Calculated properties

crystal, symmetry, system, theory, result
linzhiite (iron disilicide), -, isolated Ga impurity, r2SCAN, Ga solution enthalpy 0.03 eV; heat of solution of gallium at its solubility limit 0.03 eV; Ga-induced volume change per dopant atom 2.6 Å^3; ΔH_sol(saturation) − ΔH_sol(elemental reference) 0.00 eV
cubic FeCo intermetallic, Fd-3m, isolated Ga impurity, r2SCAN, Ga solution enthalpy -0.33 eV; heat of solution of gallium at its solubility limit 0.38 eV; Ga-induced volume change per dopant atom 1.9 Å^3